Simulation summary

When LaNiCuIn$_5$ [Imm2] is calculated with r²SCAN, the interband ε2 (0.5 eV) is 63, the interband ε2 (0.75 eV) is 38, the interband ε2 (1 eV) is 38, the interband ε2 (1.25 eV) is 38, the interband ε2 (1.5 eV) is 37 and the interband ε2 (2 eV) is 25.
When Y3MgRh2 [Ibam] is calculated with r²SCAN, the absorption of a small sphere in water (400 to 700 nm) is 21 μm²/μm³ and the absorption of a small sphere in water (700 to 1350 nm) is 4.9 μm²/μm³.
We ran r2SCAN+rVV10 on SrPdNpSe3 [P21/m] and found that its calculated band gap with spin-orbit coupling is 0.00 eV.
When SrCu$_2$GaSi [Imm2] is calculated with r²SCAN, the wavelength (dip in reflectance) is 630 nm and the reflectance (dip in reflectance) is 50 %.